## BaEuCu2Ga4 in Amm2
HSE06 results
magnetic moment: 0.88 μ_B/atom